trigonal TiSi3C4 (P3m1, No. 156) was studied in PET-OMAD-S (machine-learned potential), where its E_form equals -0.17 eV/atom.